formula & system & theory & remark & result \\
\hline
H-covered Si(001)-2×1, with one P atom as the first atom's partner in its dimer & reaction H* + H* → H2(g) (recombinative desorption) at neighbouring atoms of two dimers in one row (Si-H and Si-H), no H on P, 2.36 nm² cell & r²SCAN+rVV10 & - & zero-point correction to the activation barrier -0.10 eV; zero-point correction to the reaction energy (to the separated products) -0.16 eV \\
gaseous AlF2 & name: aluminium difluoride & binary-encounter-Bethe (BEB) theory on Hartree-Fock orbitals with an ωB97M-V threshold & not checked against measurements & peak total electron-impact ionization cross section 4.35 Å²; electron energy at the peak of the ionization cross section 96 eV \\